Simulation summary

zinc blende GaP, Ir atom occupying a Ga lattice site, charge +2, atom: Ga with 4 P at 2.35 to 2.43 Å, 3.9 Å from the defect | r2SCAN ΔSCF (remark: such values missed their lab check, which had only other elements; one k-point can split like atoms by about 0.3 eV) | ΔE_B(Ga 2p) relative to the perfect crystal 0.48 eV | Ga 2p initial-state CLS vs. defect-free bulk 0.55 eV | core-hole screening component of the gallium 2p XPS chemical shift vs. the defect-free crystal -0.07 eV
Ga-Zn-O in the amorphous phase (Ga:Zn at. ratio 2:1), Ga atom (with a share of the trapped electrons; neighbours O at 1.88 and 1.90 Å; H at 1.79 Å; nearest metal Zn at 2.32 Å; 1.4 Å from the defect) at an O vacancy holding one H (charge -1; as H on metal; the missing O was bonded to 2 Ga and 1 Zn; nearest metals Ga at 1.4 Å, Zn at 1.8 Å, Ga at 2.2 Å, Ga at 3.1 Å and Ga at 3.2 Å) | LAK ΔSCF on r2SCAN geometries (remark: not checked against measurements; a learned potential made the glass; metals trap two of the electrons; without the cell's charged background, about 0.2 eV higher per unit of positive charge) | ΔBE(Ga 2p) relative to the Ga mean in the defect-free film -0.19 eV
Al2O3/In0.5Ga0.5As(001) with the substrate ending in a cation plane, Ga atom (bonded to 1 O at 1.83 Å and 2 As at 2.45 to 2.47 Å; 3.2 Å from the defect's centre; 0.6 Å into the In0.5Ga0.5As from the interface) at an O vacancy (charge 0; 0.8 Å into the amorphous Al2O3 from the interface) in a stack | r2SCAN ΔSCF on HSE06 geometries (remark: atoms' shifts narrowly missed their lab check; one small model of the interface; the alloy is an ordered stand-in; atoms move off their sites) | shift in the gallium 2p core-electron binding energy from its mean inside the pristine In0.5Ga0.5As 0.71 eV
Al2SiO5 on GaN(0001), Ga atom (bonded to 3 N at 1.87 to 1.89 Å; 0.0 Å from the defect's centre; 1.2 Å into the GaN from the interface at the Ga face (0001) of GaN) at a Ga dangling bond (backed by three N) (charge +1; 1.2 Å into the GaN from the interface at the Ga face (0001) of GaN) in a stack | HSE06 ΔSCF (remark: atoms' shifts narrowly missed their lab check; one small model of the interface) | ΔBE (Ga 2p, same atom, with defect minus without) 1.80 eV
amorphous In-Ga oxide (In:Ga = 1:5), Ga atom (with a share of the trapped electrons; neighbours O at 1.85, 1.89 and 1.91 Å; nearest metal Ga at 2.39 Å; 1.63 Å from the defect) at an O vacancy holding one H (charge -1; as H on metal; the missing O was bonded to 1 In and 2 Ga; nearest metals Ga at 1.4 Å, Ga at 1.6 Å, In at 2.4 Å, Ga at 2.9 Å and Ga at 3.4 Å) | LAK ΔSCF on r2SCAN geometries (remark: not checked against measurements; a learned potential made the glass; metals trap two of the electrons, and in HSE06 such forms are almost never as stable as charge +1; without the cell's charged background, about 0.2 eV higher per unit of positive charge) | ΔBE(Ga 2p) relative to the Ga mean in the defect-free film -0.71 eV
Ga-Zn-O in the amorphous phase (Ga:Zn at. ratio 5:1), Ga atom (with a share of the trapped electrons; neighbours O at 1.87, 1.97 and 2.02 Å; nearest metal Ga at 2.54 Å; 1.78 Å from the defect) at an O vacancy holding one H (charge -1; as H on metal; the missing O was bonded to 2 Ga and 1 Zn; nearest metals Ga at 1.4 Å, Ga at 1.8 Å, Zn at 2.8 Å, Ga at 3.2 Å and Ga at 3.3 Å) | r2SCAN ΔSCF (remark: not checked against measurements; a learned potential made the glass; metals trap two of the electrons; without the cell's charged background, about 0.2 eV higher per unit of positive charge) | ΔBE(Ga 2p) relative to the Ga mean in the defect-free film -0.45 eV
Ga-Zn-O in the amorphous phase (Ga:Zn at. ratio 1:5), Ga atom (neighbours O at 1.81, 1.86, 1.86 and 1.87 Å; nearest metal Zn at 2.73 Å), pristine structure from quench run 6 | LAK ΔSCF on r2SCAN geometries (remark: not checked against measurements; a learned potential made the glass) | ΔBE(Ga 2p) relative to the Ga mean in the defect-free film 0.08 eV
In-Ga-O in the amorphous phase (In:Ga at. ratio 1:2), Ga atom (with a share of the trapped electrons; neighbours O at 1.88, 1.92 and 1.93 Å; nearest metal Ga at 2.53 Å; 2.83 Å from the defect) at interstitial H (charge -1; as a hydroxyl; nearest metals Ga at 2.5 Å, Ga at 2.6 Å, In at 2.6 Å, Ga at 2.8 Å and In at 2.8 Å) | LAK ΔSCF on r2SCAN geometries (remark: not checked against measurements; a learned potential made the glass; metals trap two of the electrons, and in HSE06 such forms are almost never as stable as charge +1; includes a lasting rearrangement of the glass; without the cell's charged background, about 0.2 eV higher per unit of positive charge) | ΔBE(Ga 2p) relative to the Ga mean in the defect-free film -0.24 eV
In-Ga-O in the amorphous phase (In:Ga at. ratio 2:1), Ga atom (neighbours O at 1.82, 1.82, 1.89 and 1.89 Å; nearest metal In at 3.14 Å; 2.32 Å from the defect) at interstitial H (charge +1; as a hydroxyl; nearest metals Ga at 2.3 Å, In at 2.4 Å, Ga at 2.6 Å, In at 3.0 Å and In at 3.4 Å) | r2SCAN ΔSCF (remark: not checked against measurements; a learned potential made the glass; without the cell's charged background, about 0.2 eV higher per unit of positive charge) | ΔBE(Ga 2p) relative to the Ga mean in the defect-free film 0.12 eV
In-Ga-Zn oxide (amorphous, 1:4:1 metal atomic ratio), Ga atom (neighbours O at 1.83, 1.83, 1.85 and 1.89 Å; nearest metal Zn at 2.96 Å), pristine structure from quench run 4 | HSE06 ΔSCF on r2SCAN geometries (remark: not checked against measurements; a learned potential made the glass) | ΔBE(Ga 2p) relative to the Ga mean in the defect-free film -0.37 eV
pseudomorphic Al0.25Ga0.75N/GaN(0001), Ga atom (bonded to 1 H at 1.83 Å and 4 N at 1.97 to 2.03 Å; bonded to the added H; 1.6 Å into the GaN from the interface at the N face (000-1) of GaN) at interstitial H (charge -1; 2.3 Å into the GaN from the interface at the N face (000-1) of GaN) in a stack | HSE06 ΔSCF (remark: atoms' shifts narrowly missed their lab check; one small model of the interface; the alloy is an ordered stand-in) | ΔBE (Ga 2p, same atom, with defect minus without) -0.71 eV
diamond cubic Si, complex formed by Ni at an interstitial site and a substitutional Ga atom, charge -1, atom: Ga with 4 Si at 2.39 Å and 1 Ni at 3.06 Å, part of the defect | HSE06 ΔSCF on r2SCAN geometries (remark: such values missed their lab check, which had only other elements; one k-point can split like atoms by about 0.3 eV) | Ga 2p core-level shift with respect to Ga_Si in the -1 charge state 0.07 eV